rev-vdW-DF2 predicts that the band of the wag of CH2 bonded to two C (mixed with the twist of CH2 bonded to two C; 4 modes per cell) at the reacting site after the step O-H* + Ir(EtCp)(cod) → O-Ir(cod)* + EtCpH (cod = 1,5-cyclooctadiene) on α-cristobalite SiO2(101) with 4.9 single silanols per nm² (1.6 nm² cell) (remark: such values missed their lab check in r2SCAN+rVV10; the product may have lower forms) has a mean harmonic wavenumber weighted by IR intensity of 1303 cm⁻¹.